| Compound | Space group | Case | Theory | Volume per atom [Å3/atom] |
|---|---|---|---|---|
| HfO6Sr2Ti | Amm2, no. 38 | -0.8% biaxial strain parallel to (010) | SevenNet-0 (machine-learned potential) | 13.3 |